SCAN predicts that a thin (100)-oriented layer of Ga₂O₃ (around 12 angstroms thick, outermost gallium swapped out for indium) has an EA of 4.6 eV.

HSE06@PBE predicts that the (001) facet of HfZrO₄ (space group P2₁/c) (film 8.0 angstroms in thickness) has an EA of 2.4 eV.

DFT-PBEsol gives a thin (001)-oriented layer of ZrSiO₄ (around 8 angstroms thick, outermost oxygen swapped out for selenium) an EA of 4.5 eV.

HSE03 gives the (112̄0) facet of PbSnSSe (space group R3m) (film 4.3 angstroms in thickness) an EA of 3.2 eV.

DFT (LDA) gives the (112̄0) facet of wurtzite MgTe (space group P6₃mc) (film 6.8 angstroms in thickness) an EA of 3.5 eV.

DFT (LDA) gives a two-dimensional (2D) nanosheet of Zr₂TiSe₆ an EA of 5.6 eV.

r2SCAN+D3(BJ) gives a sheet of AsPTe3 (space group C2/m) (1 layer) an EA of 4.1 eV.

DFT-r2SCAN gives a two-dimensional (2D) nanosheet of MoTeSe an EA of 4.0 eV.

DFT-PBEsol predicts that the (100) surface of In5P4As (space group Imm2) (8.5 Å film) has an EA of 3.8 eV.

DFT-PBE gives the (001) facet of ZrTiO₄ (space group P2₁) (film 10.3 angstroms in thickness) an EA of 1.7 eV.

optB88-vdW gives a two-dimensional (2D) nanosheet of WMoSe₃Te (space group Pmn2₁) (number of layers: 1) (remark: doubtful) an EA of 4.1 eV.

DFT-r2SCAN predicts that the (112̄0) facet of Ge₃Sn (space group P3m1) (H-capped slab of thickness 8.3 Å) has an EA of 3.4 eV.

PW91 predicts that a sheet of Mo3TeSe5 (remark: doubtful) has an EA of 3.6 eV.

DFT-r2SCAN gives the (100) facet of PdSeS (space group Pca2₁) (film 5.8 angstroms in thickness) an EA of 4.7 eV.

DFT-PBE predicts that the (010) surface of beta-PtI2 (space group P21/c) (12.8 Å film) has an EA of 5.0 eV.

HSE06@PBE gives a thin (100)-oriented layer of SnSiO₄ (thickness t ≈ 9 Å (ordered-cell indices), Se substitution at the outermost O sites) an EA of 4.6 eV.